r2SCAN+rVV10 with HSE06 band edges predicts that a Cd(0001) coating on B$_{2}$O$_{3}$(01−11) has a Schottky barrier Φ$_{n}$ of 2.74 eV.
r2SCAN with HSE06 band edges gives the BePd/Si(110) metal-semiconductor junction (remark: this method failed its lab check) a Schottky barrier Φ$_{n}$ of 0.51 eV and a Schottky barrier Φ$_{p}$ of 0.61 eV.
r2SCAN with HSE06 band edges predicts that ScPd on ZnSe(110) (remark: this method failed its lab check) has a Schottky barrier Φ$_{n}$ of 0.64 eV and a Schottky barrier Φ$_{p}$ of 1.65 eV.
r2SCAN+rVV10 with HSE06 band edges predicts that R-3m Pt3Te4(0001) on Pn-3m SiC2N4(100) (remark: this method failed a lab check: a barrier's change between two metals on one substrate) has a Schottky barrier Φ$_{n}$ of 3.34 eV and a Schottky barrier Φ$_{p}$ of 2.22 eV.
r2SCAN with HSE06 band edges predicts that the YB$_{2}$/InAlP$_{2}$(001) metal-semiconductor junction (remark: this method failed its lab check) has a Schottky barrier Φ$_{n}$ of 1.19 eV and a Schottky barrier Φ$_{p}$ of 1.04 eV.
r2SCAN with HSE06 band edges gives the La$_{3}$Se$_{4}$/CdSe(0001) metal-semiconductor junction (remark: this method failed its lab check) a Schottky barrier Φ$_{n}$ of -0.34 eV and a Schottky barrier Φ$_{p}$ of 1.75 eV.
r2SCAN with HSE06 band edges gives Mo2B on O-terminated diamond(110) (remark: this method failed its lab check) a Schottky barrier Φ$_{n}$ of 2.87 eV and a Schottky barrier Φ$_{p}$ of 2.43 eV.
r2SCAN+rVV10 with HSE06 band edges gives NdCd(100) on Y$_{3}$Al$_{5}$O$_{12}$(100) (remark: this method failed a lab check: a barrier's change between two metals on one substrate; 4f levels left out) a Schottky barrier Φ$_{n}$ of 1.04 eV and a Schottky barrier Φ$_{p}$ of 5.20 eV.
r2SCAN with HSE06 band edges gives PdCoO2 on diamond(111) (remark: this method failed its lab check) a Schottky barrier Φ$_{n}$ of 3.42 eV and a Schottky barrier Φ$_{p}$ of 1.87 eV.
r2SCAN+rVV10 with HSE06 band edges gives I41/amd Mo2N(101) on P63/mmc CuAlO2(11-20) (remark: this method failed a lab check: a barrier's change between two metals on one substrate) a Schottky barrier Φ$_{n}$ of 1.59 eV and a Schottky barrier Φ$_{p}$ of 1.91 eV.
r2SCAN+rVV10 with HSE06 band edges gives body-centered cubic W(110) on Ge$_{2}$ON$_{2}$(110) (remark: this method failed a lab check: a barrier's change between two metals on one substrate) a Schottky barrier Φ$_{n}$ of 1.44 eV and a Schottky barrier Φ$_{p}$ of 3.02 eV.
r2SCAN+rVV10 with HSE06 band edges gives Au(111) on MgTe(10-10) (remark: this method failed a lab check: a barrier's change between two metals on one substrate) a Schottky barrier Φ$_{n}$ of 1.72 eV and a Schottky barrier Φ$_{p}$ of 1.39 eV.
r2SCAN+rVV10 with HSE06 band edges gives an Os(0001) coating on β-silicon nitride-type Si$_{3}$N$_{4}$(10−10) a Schottky barrier Φ$_{n}$ of 3.64 eV.
r2SCAN+rVV10 with HSE06 band edges gives Fm-3m Co2MnGe(100) on Fm-3m MgO(100) (remark: this method failed a lab check: a barrier's change between two metals on one substrate) a Schottky barrier Φ$_{n}$ of 2.93 eV and a Schottky barrier Φ$_{p}$ of 3.76 eV.
r2SCAN+rVV10 with HSE06 band edges gives Pmmn Cu3Al(100) on P42/mnm ZnSb2O6(101) (remark: this method failed a lab check: a barrier's change between two metals on one substrate) a Schottky barrier Φ$_{n}$ of -0.26 eV and a Schottky barrier Φ$_{p}$ of 3.07 eV.
r2SCAN+rVV10 with HSE06 band edges gives a Co(0001) coating on GaN(11−20) a Schottky barrier Φ$_{n}$ of 1.21 eV.